{"formula": "Al₄Au₃LiMg₄O₁₂", "sg": "C2/m", "xc": "HSE", "calculated Eg [eV]": 2.2}
{"formula": "AlCuHg₂Te₄", "sg": "Pmn2₁", "xc": "HSE", "calculated Eg [eV]": 1.0}
{"formula": "BiC₄F₃K₄O₁₂SeSr₃", "sg": "Pmm2", "xc": "HSE", "calculated Eg [eV]": 2.5}
{"formula": "In2Al3BiSb4", "sg": "R3m", "xc": "HSE06+D3", "calculated Eg [eV]": 1.0}
{"formula": "Cu₃O₂Rb", "sg": "C2/m", "xc": "HSE", "calculated Eg [eV]": 2.4}
{"formula": "Mo₁₂S₂₆Se₂₄W₁₃", "sg": "P-6", "xc": "HSE06+D3", "calculated Eg [eV]": 1.5}
{"formula": "I₆Te₂Zr₃", "sg": "P-3m1", "xc": "HSE", "calculated Eg [eV]": 0.0}
{"formula": "Ga₂Mg₂N₄Sr", "sg": "P4/m", "xc": "r²SCANh", "calculated Eg [eV]": 2.9}
{"formula": "LiO₂Ta", "sg": "R3m", "xc": "DD-r²SCANH with spin-orbit coupling", "calculated Eg [eV]": 2.7}
{"formula": "Ag₃Cd₃Ga₁₁Te₂₀", "sg": "P1", "xc": "HSE", "calculated Eg [eV]": 0.7}
{"formula": "Li₅Ni₂Si₂", "sg": "P-3m1", "xc": "r²SCAN", "calculated Eg [eV]": 0.0}
{"formula": "Al₃CdN₅Si", "sg": "P2₁", "xc": "HSE", "calculated Eg [eV]": 4.0}
{"formula": "Ba₂F₃₄Mg₁₁Sb₂Tl₂", "sg": "P-1", "xc": "r²SCAN", "calculated Eg [eV]": 5.0}
{"formula": "2H-tungsten diselenide", "sg": "P6₃/mmc", "measured": "band gap 1.2 eV (indirect)", "xc": "G0W0 with spin-orbit coupling", "calculated Eg [eV]": 1.4}
{"formula": "C₇Nb₈", "sg": "Fm-3m", "xc": "r²SCAN", "calculated Eg [eV]": 0.0}
{"formula": "AgBr₆CuHgZn", "sg": "C2", "xc": "r²SCANh", "calculated Eg [eV]": 1.9}